When AlEt3 adsorbed on fluorinated α-Al2O3(0001), with 15.3 bridging F per nm² (molecularly adsorbed at 0.73 per nm²) is calculated with r2SCAN+rVV10, the surface distortion energy is 0.01 eV, the deformation energy of the adsorbate is 0.01 eV, the interaction energy between the deformed adsorbate and the deformed surface is -0.59 eV and the nonlocal vdW term of the adsorption energy is -0.43 eV.

When Mo(NMe2)4 adsorbed on amorphous HfO2 with 6.7 OH per nm² (molecularly adsorbed at 0.84 per nm²) is calculated with r2SCAN+rVV10 (remark: a lower magnetic state wasn't used; one small patch, and a learned potential made the glass; at best metastable, as a reacted form is lower in r2SCAN+rVV10), the surface distortion energy is 1.40 eV, the deformation energy of the adsorbate is 2.14 eV, the interaction energy between the deformed adsorbate and the deformed surface is -5.00 eV and the nonlocal vdW term of the adsorption energy is -1.04 eV.